Calculated properties

| Formula | Space group | Case | Method | Theoretical band gap [eV] | lab value |
|---|---|---|---|---|---|
| Pd5 Sn1 | R32 | - | DFT (r2SCAN) | 0.00 | - |
| Mg3BN3 (magnesium boron nitride) | P4/mmm | - | rMS-RPBEl | 0.41 | - |
| Ba2P2O7 | C2/m | on the lattice of Sr2P2O7 | DD-RSH-CAM | 8.91 | - |
| Hg1 Se3 Te4 Zn6 | R3m | on the lattice of Cd6HgSe3Te4 | DFT (r2SCAN) | 0.00 | - |
| NaAgLiSb | P63mc | +1% biaxial strain in the (0001) plane | DFT-PBEsol | 0.00 | - |
| Mg2ZnO3 | I4/mmm | -1.2% uniaxial strain along [110] | GW (G0W0@r2SCAN) | 4.80 | - |
| As1 Ga5 P1 Sb3 | Imm2 | on the lattice of Al5PAsSb3 | hybrid DFT (HSE06) | 0.82 | - |
| BiPTe2Br2 | Pm | - | rMGGAC | 0.77 | - |
| MnPd2In | Fm-3m | +1.5% biaxial strain in the (001) plane | SOGGA | 0.00 | - |
| Be1 Bi4 Ge2 Zn1 | I-4 | - | HISS | 0.00 | - |
| ZrN (zirconium nitride) | P-62m | on the lattice of ZrO | DFT (LDA) | 0.00 | unstrained ZrN (phase not stated): band gap = 0 eV (metallic, no gap) |
| Ag1 Al1 S4 Sn1 | I-4 | -0.8% biaxial strain in the (001) plane | B1WC | 2.73 | - |